Simulation summary

According to r2SCAN+rVV10, rhombohedral CdCs₂S₈U₃ (#160) has an E_f of -1.59 eV per atom.
At the DFT (r2SCAN) level, monoclinic Am₂F₈Rb (#12) shows an E_f of -3.70 eV per atom.
According to r2SCAN+rVV10, monoclinic NaPo₂Sb (#15) has an E_f of -0.37 eV per atom.
According to r2SCAN+rVV10, RbNaAu2Se2 (Amm2) has an E_f of -0.71 eV per atom.